compound, symmetry, system, theory, hole mass (harmonic mean over directions) [m_e]
calcium bismuth indium sulfide (Ca2BiInS5), "Cmc2_1, No. 36", pressure: 2 GPa, r2SCAN, 0.619